crystal  symmetry  functional  result
Ti4Ga3Hg  I4/mmm  DFT-PBEsol  elastic constant C33 190.0 GPa; elastic constant C44 107.0 GPa; ν (Hill average) 0.276; isotropic aggregate VP 5.283 km/s; polycrystalline transverse sound velocity 2.937 km/s; Debye temperature ΘD from the average sound velocity 387.9 K
BaRuIrAs2  I-4m2  DFT-PBEsol  elastic constant C33 105.0 GPa; elastic constant C44 30.70 GPa; polarization-averaged intraband plasma energy 3.380 eV; intraband plasma frequency ωp (E ∥ ab) 3.642 eV; ħω_p,c 2.783 eV; orientationally averaged ρλ figure of merit 19.54 10⁻¹⁶ Ω m²
La3AuGa2  P4/mmm  optPBE-vdW  elastic constant C33 61.97 GPa; elastic constant C44 25.23 GPa; ν (Hill average) 0.346; isotropic aggregate VP 3.249 km/s; polycrystalline transverse sound velocity 1.577 km/s; Debye temperature ΘD from the average sound velocity 175.5 K
Ba2AuN  R-3m  DFT-PBEsol  elastic constant C33 81.89 GPa; elastic constant C44 25.72 GPa; ν (Hill average) 0.312; isotropic aggregate VP 2.984 km/s; polycrystalline transverse sound velocity 1.560 km/s; Debye temperature ΘD from the average sound velocity 173.5 K